First-principles data

Crystal & Case & Theory & Remark & Result \\
\hline
TiN(001)/m-HfO2(010)/TiN(001) stack with 3.7 extra O atoms per nm² & N atom (bonded to 5 Ti at 2.04 to 2.10 Å; 2.3 Å from the defect's centre; 2.2 Å into the electrode from the electrode's outer plane) at a Ti vacancy (in the electrode's outer plane) in a stack & LAK ΔSCF on r2SCAN geometries & atoms' shifts narrowly missed their lab check; one small model of the interface; includes a wider rearrangement of the stack; atoms move off their sites & N 1s CEBE (zero at E_F, scale calibrated to one measured line) 396.51 eV; ΔE_B(N 1s) relative to the electrode-interior average without the defect -0.59 eV \\
Mo(110), with half a layer of O in threefold hollows (2×1) & N atom (in C3H8N; bonded to 2 C, and to 2 Mo of the surface) of reacted Hf(NEtMe)4 (split into C9H24HfN3 (on Mo and O) and C3H8N (on Mo)), coverage 0.55 per nm² & r2SCAN ΔSCF on r2SCAN+rVV10 geometries & its lab check passed, but had no case like this; other products may be lower & binding energy of the N 1s photoemission line (zero at the Fermi level, calibrated using one measured line) 398.08 eV \\
surface-hydroxylated m-HfO2(-111) (2.3 OH_t and 2.3 OH_br per nm²) & N atom (in C8H19N2OW; bonded to C and W, and to Hf of the surface) of the adsorbed product of the step O-W(NtBu)2(NMe2)* + H2O → O-W(NtBu)2(OH)* + HNMe2 (earlier: W(NtBu)2(NMe2)2 binds at O-H and loses NMe2 as HNMe2), coverage 0.76 per nm² & r2SCAN ΔSCF on r2SCAN+rVV10 geometries & its lab check passed, but had no case like this; the product may have lower forms & E_B(N 1s) (adsorbate-free surface E_vac = 0, calibrated to one experimental line) 402.24 eV \\
(0001)-oriented β-Si3N4 with surface concentrations of 6.0 × 10¹⁴ NH2/cm² and 6.0 × 10¹⁴ NH/cm² & N atom (in a molecule with no bond to the surface; bonded to 2 C and Zr; accepting an H bond from N; one of 4 alike) of intact adsorbed Zr(NMe2)4, coverage 0.67 per nm² & HSE06 ΔSCF on r2SCAN+rVV10 geometries & its lab check passed, but had no case like this & E_B(N 1s) (adsorbate-free surface E_vac = 0, calibrated to one experimental line) 402.20 eV; nitrogen 1s core-electron binding energy shift (ΔCEBE) from the same level in the substrate 1.76 eV \\
bare 4H-SiC(11-20) & N atom (in C4H12NSi; bonded to 2 C and Si, and to Si of the surface) of reacted SiMe3(NMe2) (split into C4H12NSi (on C and Si) and CH3 (on Si)), coverage 0.93 per nm² & r2SCAN ΔSCF on r2SCAN+rVV10 geometries & its lab check passed, but had no case like this; other products may be lower & E_B(N 1s) (adsorbate-free surface E_vac = 0, calibrated to one experimental line) 405.60 eV \\
bare, unpassivated (001) surface of the C54 polymorph of TiSi2 & N atom (bonded to 2 C and Si; one of 3 alike) of intact adsorbed SiH(NMe2)3, coverage 0.64 per nm² & r2SCAN ΔSCF on r2SCAN+rVV10 geometries & its lab check passed, but had no case like this; the thin slab distorts; the surface is metastable, as it has a lower form; the hole is probably overscreened in this small cell & binding energy of the N 1s photoemission line (zero at the Fermi level, calibrated using one measured line) 399.43 eV \\
bare In0.5Ga0.5As(110) & N atom (in F2N; bonded to 2 F, and to As of the surface) of reacted NF3 (split into F2N (on As) and F (on Ga and In)), coverage 0.69 per nm² & r2SCAN ΔSCF on r2SCAN+rVV10 geometries & its lab check passed, but had no case like this; the alloy is an ordered stand-in; other products may be lower; less sure, as electrons probably drifted into a level that the hole pulls down & E_B(N 1s) (adsorbate-free surface E_vac = 0, calibrated to one experimental line) 406.67 eV \\
TiN(001)/m-ZrO2(010)/TiN(001) stack with 5.5 extra O atoms per nm² & N atom (bonded to 1 N at 1.34 Å and 3 Ti at 2.03 to 2.08 Å; 2.5 Å from the defect's centre; 0.4 Å into the electrode from the electrode's outer plane) at interstitial F (2.4 Å into the electrode from the electrode's outer plane) in a stack & LAK ΔSCF on r2SCAN geometries & atoms' shifts narrowly missed their lab check; one small model of the interface; includes a wider rearrangement of the stack; atoms move off their sites & N 1s CEBE (zero at E_F, scale calibrated to one measured line) 397.60 eV; ΔE_B(N 1s) relative to the electrode-interior average without the defect 0.49 eV \\
amorphous Al2O3 surface at a coverage of 7.2 OH per nm² & N atom (bonded to 2 H and C, and to Al of the surface; donating an H bond to O) of intact adsorbed (3-aminopropyl)triethoxysilane, coverage 0.45 per nm² & HSE06 ΔSCF on r2SCAN+rVV10 geometries & its lab check passed, but had no case like this; one small patch, and a learned potential made the glass; the surface is metastable, as it has a lower form & E_B(N 1s) (adsorbate-free surface E_vac = 0, calibrated to one experimental line) 405.30 eV \\
clean Cu(111) surface & N atom (bonded to C and Mo) of intact adsorbed Mo(NtBu)2(NMe2)2, coverage 0.67 per nm² & r2SCAN ΔSCF on r2SCAN+rVV10 geometries & its lab check passed, but had no case like this; a charge-transfer final state, so the main line may lie higher & binding energy of the N 1s photoemission line (zero at the Fermi level, calibrated using one measured line) 397.24 eV \\
pristine (010) facet of β-phase Ga2O3 & N atom (bonded to 2 C and Hf, and to Ga of the surface; N-C 1.49 to 1.50 Å, N-Hf 2.22 Å, N-surface Ga 2.02 Å) of intact adsorbed Hf(NMe2)4, coverage 0.73 per nm² & PBEsol ΔSCF on r2SCAN+rVV10 geometries & its lab check passed, but had no case like this; the surface is metastable, as it has a lower form; partly dissociated, with a bond stretched by over 18%; a bond of the surface opens & E_B(N 1s) (adsorbate-free surface E_vac = 0, calibrated to one experimental line) 404.98 eV \\